Calculated properties

ZnO (wurtzite), Na content 8.33% and In content 8.33% of cation sites, unstressed, disorder represented by a single Zn40Na4In4O48 quasirandom cell by r2SCAN+rVV10 (remark: not checked against measurements) → longitudinal bulk acoustic wave velocity along the c axis, open circuit 5.95 km/s
the reaction CH3CO* → CH2CO* + H* on Co(0001) by r2SCAN+rVV10//rev-vdW-DF2 (remark: the same calculation in rev-vdW-DF2 missed its lab check) → activation energy from the adsorbed reactant 0.88 eV
AlN (wurtzite), Mg content 16.7% and Ti content 16.7% of cation sites, (0001)-oriented film at +3% biaxial strain, single Al32Mg8Ti8N48 special quasirandom structure by r2SCAN+rVV10 → volume/cation 22.54 Å3, c/a ratio 1.474, mean wurtzite internal parameter u 0.4019, σ_∥ (mean in-plane stress, tensile positive) 9.1 GPa
first intermediate in the aqueous cleavage of the Si-N bond of SiF3-NHSiH3 (a cluster model of silicon nitride) by F⁻, 3 further explicit waters, etchant at 1 mol/L, associative path; at this point: adduct by ωB97M-V/SMD//B3LYP-D4 → Wiberg bond index (WBI) for the Si-N bond to the departing group 0.75, central Si atomic charge (IAO) 2.00 e, charge of the departing N atom in the intrinsic atomic orbital basis -1.19 e
Ir (Fm-3m), N migration by the interstitial mechanism, under 1 bar each of NH3 and H2, as if the solution stayed dilute and no compound formed by RPBE + harmonic transition-state theory on rescaled r2SCAN geometries and vibrations (remark: the same calculation in r2SCAN missed its lab check on diffusivities) → log10 P (permeability in atoms/m/s, T = 100 °C) -53.5, log10 P (permeability in atoms/m/s, T = 400 °C) -19.0, log10 P (permeability in atoms/m/s, T = 800 °C) -2.8
amorphous SiO2 with 4.1 OH per nm², N,N-dimethylaniline adsorbed, 1.45 nm² cell by r2SCAN+rVV10 (remark: one patch of a glass that a learned potential made; the slab has a lower form) → nearest-neighbour distance from the molecule's C to surface H 2.24 Å, total Bader charge of the adsorbed molecule 0.08 e
the second transition state in the aqueous oxidation of the Si-H bond of Si(OSiH3)2(SiH3)-H (a cluster model of silicon's native oxide) by H2O2, 3 further explicit waters, etchant at 1 mol/L, multistep oxidation; at this point: H-O forms, Si-H breaks, O-O breaks and H transfer by ωB97M-V/SMD//B3LYP-D4 → Wiberg bond index (WBI) for the Si-H bond to the departing group 0.55, central Si atomic charge (IAO) 1.30 e, charge of the departing H atom in the intrinsic atomic orbital basis -0.19 e
gas-phase dissociative ionization e⁻ + MgCl(OSiMe3) → MgCl⁺ + OSiMe3 + 2 e⁻ by PBE0-D3(BJ)//ωB97X-D3(BJ) (remark: not checked against measurements) → thermodynamic energy threshold E_thr at 0 K 12.49 eV
rutile (100) TiO2/HfO2 SL, alternating slabs of 5 and 1 cation planes, no applied stress, P2, directions indexed on the ideal rutile cell by GGA-PBEsol (remark: not checked against measurements; the rutile cell can't hold a distortion that may lower it; functionals disagree on whether it's polar; the cell is polar, so this may be a frozen ferroelectric's response; undoped rutile TiO2 comes out much too soft) → polarization estimated from nominal ionic charges 18.9 μC/cm²
adsorbate-free W(110) surface, ordered monolayer of the phosphonic acid C12H27O3P (R-PO(OH)2 → RPO3H* + ½ H2, R = dodecyl), 3.54 molecules per square nanometre, with 1 in the computational cell by optB88-vdW on rev-vdW-DF2 geometries (remark: this kind of calculation missed its lab check; such changes were mostly too negative; noisy by about 0.05 eV) → work function change upon coating -2.10 eV
InAu3 (Pmmn, no. 59), crystal structure from r2SCAN, cell edges a, c, b in order of increasing length by r2SCAN + Boltzmann transport with a constant mean free path (remark: not checked against measurements) → transverse orbital magnetoresistance Δρ/ρ at Bλ = 100 T nm (averaged over three axes) 2.7 %, transverse orbital magnetoresistance Δρ/ρ at Bλ = 1000 T nm (averaged over three axes) 51 %, longitudinal orbital magnetoresistance Δρ/ρ at Bℓ = 100 T nm, averaged over three axes 1.4 %, longitudinal orbital magnetoresistance Δρ/ρ at Bℓ = 1000 T nm, averaged over three axes 21 %
reactant-complex minimum on the gas-phase potential energy surface for the oxidative addition PtCl2(CO) + CH3OH → PtH(CH3O)Cl2(CO), S = 0 by ωB97M-V//ωB97X-D3(BJ) (remark: not checked against measurements) → 298 K enthalpy referenced to the isolated reactants -152.0 kJ/mol
amorphous In-Ga-Zn oxide (In:Ga:Zn = 5:1:6), In atom (bonded to 5 O at 2.09 to 2.54 Å), defect-free, quenched sample 1 by HSE06 on r2SCAN geometries (remark: such values missed their lab check, which had only other elements; a learned potential made the glass) → ¹¹⁵In quadrupole coupling C_Q (eQV_zz/h) 295 MHz
[Cu(C2H6O7P2)(H2O)3] dissolved in water, square pyramidal, doublet, ligand bound by 2 phosphoryl O, protonated at alcohol O and phosphoryl O ×2; ligand, in any protonation state: 1-hydroxyethane-1,1-diphosphonate by B3LYP-D4/C-PCM with 12 explicit outer waters → average Cu–O bond distance for coordinated phosphoryl groups 1.975 Å, average copper–water bond length 2.114 Å, number of solute–H···OH₂ hydrogen bonds to the outer waters 7, hydrogen-bond number N_HB (donor: outer waters, acceptor: solute) 8
amorphous HfO2 with 6.7 OH per nm², benzenethiol adsorbed, 1.19 nm² cell by transition-state theory on optB88-vdW//r2SCAN+rVV10 (remark: not checked against measurements; one patch of a glass that a learned potential made) → E_a(molecular desorption, 250 °C) in the Arrhenius rate law 1.00 eV, log10 k_des (k_des in s⁻¹) for desorption of the intact molecule at 150 °C 5.6, log10 k_des (k_des in s⁻¹) for desorption of the intact molecule at 250 °C 7.9, log10 k_des (k_des in s⁻¹) for desorption of the intact molecule at 350 °C 9.5, log10 k_des (k_des in s⁻¹) for desorption of the intact molecule at 450 °C 10.6
wurtzite AlN, (0001) film at +3% biaxial strain, lowest unconstrained path found for polarization reversal in 48 formula units by r2SCAN+rVV10 (remark: not checked against measurements) → polarization switching barrier 81.3 meV per formula unit
O-site vacancy in a low-density amorphous InGaZnO4 model (5.53 g/cm³), mean over samples, E_F = E_c, versus ½O2 by HSE06 (relaxed in HSE06) (remark: a learned potential made the glass; not checked against measurements) → E_form (q = +2, most stable site) 2.56 eV, E_form (q = 0, most stable site) 2.46 eV
bare Ru(0001), reaction HfCl4 → HfCl3* + Cl* at a full inhibitor layer of thiophene (bound by thiophene → C4H4S*; 2.5 per nm²), less one molecule per cell,, 1.57 nm² cell, gas at 10 Pa by transition-state theory on r2SCAN+rVV10 (remark: not checked against measurements; an unconfirmed saddle; with estimated vibrations) → log10(k_−1/s⁻¹) for the reverse step at 250 °C 10.4, decadic logarithm of the reaction probability per incident molecule at 250 °C 0.0
gaseous TaCl3(OH)2 by PBE0-D3(BJ) → molecular dipole moment 2.09 D, ε_HOMO -8.94 eV, computed HOMO-LUMO energy gap 5.83 eV, ZPE correction to the electronic energy 80.0 kJ/mol, molar entropy under standard conditions of pressure, 298 K 410 J/(mol K), harmonic wavenumber of the strongest infrared band 549 cm^-1
amorphous mixed oxide of indium, gallium and zinc in the atomic proportions 2:1:1, Ga atom (bonded to 5 O; 3.19 Å from the defect) at interstitial H (charge -1; as H on metal; nearest metals In at 1.9 Å, In at 2.0 Å, Ga at 3.2 Å, Ga at 3.3 Å and In at 3.3 Å) by r²SCAN (remark: not checked against measurements; a learned potential made the glass; usually not the lowest form at this charge; without the cell's charged background, about 0.2 eV higher per unit of positive charge; with the core hole its sign may differ) → Ga 1s XPS binding energy shift (initial-state approximation) referenced to the mean of all Ga sites in the defect-free film 0.00 eV, initial-state Ga 1s core-level shift (CLS) from the same atom's binding energy in the pristine structure 0.00 eV
TaAl3 (I4/mmm, no. 139), random distribution of aluminum vacancies, 6.2 point defects per 100 sites of the D0₂₂ lattice, corresponding to 8% of the aluminum sites by r2SCAN on PBEsol geometries → electronic density of states at the Fermi energy, N(E_F) 0.40 states/(eV atom)
2H-WSe2 (P63/mmc) with As on 6.25% of the Se sites (2.0×10²¹ cm⁻³), bulk layered crystal, periodic array of neutral dopants, at the undoped r2SCAN+rVV10 lattice, no spin-orbit coupling by LAK on r2SCAN+rVV10 geometries (remark: the same calculation in HSE06 missed its lab check) → computed change in the gap between the host-like VBM and CBM on doping -0.156 eV
Pd2SrGe2 (I4/mmm, no. 139), r2SCAN-optimized geometry by GGA-PBEsol → ⟨v_F⟩ 6.48 ×10⁵ m/s
Rh(CH3)F5 adsorbate on Rh(111) by optB88-vdW//rev-vdW-DF2 (remark: the same calculation in rev-vdW-DF2 missed its lab check; some starts fell apart, so it may be short-lived) → energy of formation from Rh(s), CH4(g), HF(g) and H2(g) 2.26 eV